* AlIn2Ir4Sn3 [No. 10]: DFT-HSE06 average volume per atom 18.6 Å³/atom